Simulation summary

r2SCAN meta-GGA run on Ho₂Pt (Pnma) (remark: metallic, and in good metals electrons carry most of the heat) finished: Pugh ratio (K/G) = 3.02, longitudinal speed of sound = 3.07 km/s, transverse wave speed cT = 1.47 km/s, average sound velocity = 1.65 km/s, Debye temperature = 170 K, minimal lattice thermal conductivity (k_min) = 0.40 W m-1 K-1
r²SCAN with spin–orbit coupling run on TlTaS₄ (C2/c) finished: energy separation of the spin-split valence bands = 0.00 meV, VB spin-splitting coefficient α = 0.00 eV Å, spin splitting ΔCB = 0.00 meV, spin-splitting coefficient αCB = 0.00 eV Å
HSE06 hybrid DFT run on Sr₄Zr₄O₁₁ (P1) finished: calculated bandgap = 1.16 eV
r2SCAN meta-GGA run on UFe₂Ni (P4/mmm) finished: density of states at the Fermi level with spin-orbit coupling = 0.82 per eV per atom
r2SCAN meta-GGA run on TiTaMo (Cmcm) finished: ωp = 4.95 eV, Fermi-surface rms average of vF = 4.00 ×10⁵ m/s, product of electrical resistivity ρ and carrier mean free path λ = 8.84 ×10⁻¹⁶ Ω m², minimum plasma frequency = 3.61 eV, plasma frequency along the direction where it is highest = 5.68 eV, product of resistivity and electron mean free path along the most favourable axis = 6.45 ×10⁻¹⁶ Ω m²
r²SCAN with spin–orbit coupling run on Ga2GeSe4 (Cccm) finished: energy separation of the spin-split valence bands = 0.00 meV, VB spin-splitting coefficient α = 0.00 eV Å, spin splitting ΔCB = 0.00 meV, spin-splitting coefficient αCB = 0.00 eV Å
r2SCAN meta-GGA run on WFeB (Pnma) finished: tungsten electric field gradient (Vzz) = -4.44 ×10²¹ V/m², quadrupole asymmetry parameter for tungsten = 0.69, iron electric field gradient (Vzz) = -0.70 ×10²¹ V/m², quadrupole asymmetry parameter for iron = 0.63, boron electric field gradient (Vzz) = -0.19 ×10²¹ V/m², quadrupole asymmetry parameter for boron = 0.84
r2SCAN meta-GGA run on Mg3MnAu12 (P4/mmm) finished: enthalpy of formation = -0.34 eV/atom